Computed values

When Y-doped wurtzite Al0.67Sc0.33N with Y on 16.7% of cation sites ((0001) film at -3% biaxial strain, one quasi-random Al24Sc16Y8N48 cell, uniform polarization reversal through the layered hexagonal structure) is calculated with r²SCAN+rVV10, the spontaneous polarization (half the charge switched along c) is 111.1 μC/cm², the mean travel of the anions relative to the cations is 1.161 Å and the effective charge of an anion over its travel is -2.95 e. When Mg-doped wurtzite ZnS with Mg on 25% of cation sites (stress-free, one quasi-random Zn36Mg12S48 cell, uniform polarization reversal through the layered hexagonal structure) is calculated with DFT-r2SCAN, the spontaneous polarization (half the charge switched along c) is 61.3 μC/cm². We ran DFT-PBEsol on w-Zn0.67Mg0.33O with 8.33% Ga and 4.17% compensating vacancies on the cation sublattice (stress-free, one quasi-random Zn26Mg16Ga4O48 cell, uniform polarization reversal through the layered hexagonal structure) and found that its spontaneous polarization (half the charge switched along c) is 74.8 μC/cm².